Simulation summary

At the DFT-PBEsol level, trigonal Co₂O₆Sb in P-31m shows a cell volume per atom of 9.5 Å^3/atom. According to DFT-r2SCAN, Sr2Si3O8 in C2/m has a me* of 0.47 m0. At the DFT-PBEsol level, cubic Mn₂Ti in Fd-3m (spins tetrahedral) (remark: doubtful) shows a D(E) averaged from about 0.2 eV below to about 0.2 eV above EF of 1.610 states/eV per atom. According to DFT-PBEsol, orthorhombic HfS₂SnTe₂ in Imma (+2.4% biaxial strain in the (001) plane, other dimensions held) has a D(E) averaged from about 0.4 eV below to about 0.4 eV above EF of 0.358 states/eV per atom, a strain energy of 6.833 meV per atom and an average in-plane stress (tensile positive) of 1.631 GPa. According to DFT-PBEsol, trigonal Al₄Fe₃Mn₂ in P-3m1 has a cell volume per atom of 11.8 Å^3/atom. According to DFT-r2SCAN, rhombohedral BiF₆Ru in R-3 has a cell volume per atom of 14.9 Å^3/atom. At the r2SCAN+D3(BJ) level, ZrSnS4 in C2/m (on the lattice of ZrTiS4) shows an arithmetic mean of the Voigt and Reuss shear moduli of 30.09 GPa, a modulus of elasticity (Hill average) of 77.35 GPa and a VRH Poisson's ratio of 0.285. According to r2SCAN+rVV10, trigonal Pt₂SSe₅Ti in P3m1 has a D(E) averaged from about 0.2 eV below to about 0.2 eV above EF of 0.127 states/eV per atom. According to HSE06@PBE, KAuCl4 in P21/c has a calculated Eg (direct) of 2.751 eV. According to DFT-PBEsol, tetragonal CoIn₄Mn₃ in P4/mmm has a cell volume per atom of 16.0 Å^3/atom. According to DFT-PBEsol, HfTa2Ir3Zn6 in Cmm2 has a cell volume per atom of 15.0 Å^3/atom. According to DFT-r2SCAN, tetragonal CoIrLu₂ in P4/mmm (at 10 GPa) has a cell volume per atom of 17.1 Å^3/atom. At the LAK level, Ba2IrPtSe6 in Fm-3m (at 6 GPa) shows a D(E) averaged from about 0.2 eV below to about 0.2 eV above EF of 1.017 states/eV per atom. At the DFT-PBEsol level, D019 SnV₃ (-1% biaxial strain in the (0001) plane) shows a D(E) averaged from about 0.2 eV below to about 0.2 eV above EF of 1.395 states/eV per atom, a strain energy of 2.870 meV per atom and an average in-plane stress (tensile positive) of -2.930 GPa. At the DFT-r2SCAN level, hexagonal Cu₆NiPt₃Sc₆ in P-6 (at 6 GPa) (remark: doubtful) shows a unit-cell parameter c of 6.992 Å. At the DFT-HSE06 level, monoclinic Cd₂K₂SSeTe in Cm shows a calculated Eg (direct) of 2.257 eV. According to HSE06+D3, SiH8 in I-4m2 (at 1 GPa) (remark: doubtful) has a me* of 0.73 m0. According to PET-OMat-S (machine-learned potential), hexagonal Au₅Zn in P-62m has a bulk modulus B0 of 126 GPa. At the DD-RSH-CAM level, cubic Cs₂I₆Th in Fm-3m shows a calculated Eg (direct) of 5.052 eV. At the DFT-PBEsol level, LaZr2Pb in Cmcm (on the lattice of LaZr2Sn) shows a bulk modulus B0 of 70 GPa. At the optPBE-vdW level, TiRu6Al5 in Cmmm shows a cell volume per atom of 13.8 Å^3/atom. According to HLE17, rhombohedral Au₃NO₃Se in R3c has a me* of 0.62 m0. According to rVV10, monoclinic carbon dioxide in C2/c (at 3 GPa) has a calculated Eg (direct) of 6.444 eV. At the DFT-PBEsol level, tetragonal Al₃Fe₄Ge in P4/mmm shows a formation energy per atom of -0.32 eV atom⁻¹.